First-principles data

MgInN (space group I-4m2) by r2SCAN → magnetic moment per atom 0.00 Bohr magnetons per atom